Calculated properties

Calculations on Al₁₁Na₁₀KO₂₂ in Cm, monoclinic with r2SCAN yield a hole self-trapping energy of 0.87 eV and a depth of the self-trapped hole's level of 1.93 eV. With r2SCAN+rVV10, we obtain for CdMg₄Na₃OF₁₁ in Pm, monoclinic a hole self-trapping energy of 1.61 eV and a depth of the self-trapped hole's level of 3.24 eV.